First-principles data

the scandium molybdenum nitride Sc10MoN11 [C2/m, monoclinic] was studied in PBEsol, where its ΔHf equals -1.95 eV per atom.